[r2SCAN+rVV10] a shorted capacitor of polar (Pca21) HfO2 (001) between Mo(110) electrodes, 10 cation planes thick, bcc Mo strained to fit the film, abrupt single-domain model, polarization counted from cubic fluorite, planes counted from the interface that the polarization points away from (remark: not checked against measurements): out-of-plane polar cation-anion offset in cation plane 8 = 0.31 Å, out-of-plane polar cation-anion offset in cation plane 9 = 0.31 Å